DFT results

With r2SCAN, we obtain for Ag diffusion along the Ir(111)/Ti-terminated TiN(111) coincidence interface (16:13 lattice match, 13.9° rotation, strains of 0.8% and 0.8% in TiN) (remark: this method missed its lab check; an idealized interface; metastable, as the host can rebuild around the defect) a relative energy of the substitutional Ag–vacancy pair on Ir sites, referenced to the most stable Ag state there of 1.21 eV.